Zr₄Ag₄Al₃Ga (No. 44) by SevenNet-l3i5 (machine-learned potential) -> arithmetic mean of the Voigt and Reuss shear moduli 42.85 GPa, E_Hill 113.3 GPa, frequency of the highest optical mode at Γ in the computed cell 288.4 cm-1, Poisson's ratio (Hill) 0.322, polycrystalline longitudinal elastic wave velocity vl 4.816 km s⁻¹, transverse sound velocity vt of the polycrystalline aggregate 2.466 km s⁻¹